In₆Se₃S [Pm] by HISS => volume 26 Å³/atom
Co₄Ir₃Ni [C222] by r2SCAN => volume 12 Å³/atom
TiMnRhGe [F-43m] by MACE-MPA-0 (machine-learned potential) => volume 14 Å³/atom
Al₃Rh [Pm3̄n] by SOGGA11 => volume 15 Å³/atom
InTi₄C₂P [P6̄m2] by PBEsol => volume 13 Å³/atom
RuMoZr₂ [Fm3̄m] by r²SCAN+rVV10+SOC => volume 18 Å³/atom
TiMgNa₂Se₄ [I4̄], at 1 GPa by LDA (remark: doubtful: it relaxed to a cell whose proportions differ from the given one's by over 8%) => volume 26 Å³/atom
Ga₂In₂SSe₃ [Pm], biaxial ε_∥ = -2%, (001) plane by LDA => volume 24 Å³/atom
NbFePb₂O₆ [P4/mmm] by mBEEF => volume 13 Å³/atom
MgZr3Au2NiAl2 [Amm2] by AM05 => volume 18 Å³/atom
Al₂In₃Sb₂As₃ [R3m], uniaxial strain ε = +2% along [11̄00] by r2SCAN => volume 29 Å³/atom
Zn₂NiCoZr₂Sc₂ [I4mm], at 8 GPa by r2SCAN => volume 16 Å³/atom
SrGeAs₂O₈ [C2/m] by mBEEF => volume 13 Å³/atom
cobalt monosilicide [Immm] by r2SCAN => volume 11 Å³/atom
CdMgLi₂ [Fm3̄m] by HSE06 => volume 19 Å³/atom
In₆PSb₃As₂ [C2] by PBE0 => volume 31 Å³/atom